Simulation summary

- O-covered Ir(111) (0.25 ML, fcc sites, 2×2), Cl atom (bonded to Si) of intact adsorbed SiCl2, adsorption density 0.98 nm⁻²: RPBE ΔSCF on r2SCAN+rVV10 geometries (remark: its lab check passed, but had no case like this; a bond of the surface opens) Cl 2p3/2 core-level binding energy (CLBE, Fermi-level reference, aligned to one measured peak) 198.85 eV
- hydroxylated m-HfO₂(1̄11) with terminal and bridging OH coverages of 2.3 and 2.3 nm⁻², Cl atom (in Cl2OV; bonded to V) of the adsorbed product of the step O-H* + VOCl3 → O-VOCl2* + HCl, adsorption density 0.76 nm⁻²: PBEsol ΔSCF on r2SCAN+rVV10 geometries (remark: its lab check passed, but had no case like this; the product may have lower forms) BE(Cl 2p3/2) relative to E_vac of the surface prior to adsorption (single-line experimental calibration) 203.53 eV
- AlN(101̄0) with one OH on each surface Al atom and one H on each surface N atom, Cl atom (bonded to Si; accepting an H bond from N; one of 2 alike) of intact adsorbed SiH2Cl2, adsorption density 1.08 nm⁻²: HSE06 ΔSCF on r2SCAN+rVV10 geometries (remark: its lab check passed, but had no case like this; the surface is metastable, as it has a lower form) BE(Cl 2p3/2) relative to E_vac of the surface prior to adsorption (single-line experimental calibration) 203.12 eV
- uncovered (0001) face of cobalt, Cl atom (bonded to 3 Co of the surface) of the adsorbed product of the step AlCl3 → AlCl2* + Cl*, adsorption density 1.19 nm⁻²: r2SCAN ΔSCF on r2SCAN+rVV10 geometries (remark: its lab check passed, but had no case like this; the product may have lower forms) Cl 2p3/2 core-level binding energy (CLBE, Fermi-level reference, aligned to one measured peak) 198.64 eV
- bare α-Al2O3(0001), Cl atom (bonded to Nb, and to Al of the surface; one of 3 alike) of intact adsorbed NbCl5, coverage 0.73 per nm²: r2SCAN ΔSCF on r2SCAN+rVV10 geometries (remark: its lab check passed, but had no case like this; at best metastable, as a reacted form is lower) BE(Cl 2p3/2) relative to E_vac of the surface prior to adsorption (single-line experimental calibration) 204.64 eV
- Si(111) with a full monolayer of Cl, one bound to each top Si atom, surface Cl atom (bonded to Si of the adsorbate; 3.0 Å above the adsorbate-free surface's top heavy atom) beside reacted Si2H6 (split into SiH3 (on Si) and ClH3Si (with Cl from the slab, with no bond to the surface)), adsorption density 0.87 nm⁻²: PBEsol ΔSCF on r2SCAN+rVV10 geometries (remark: its lab check passed, but had no case like this; other products may be lower) BE(Cl 2p3/2) relative to E_vac of the surface prior to adsorption (single-line experimental calibration) 205.20 eV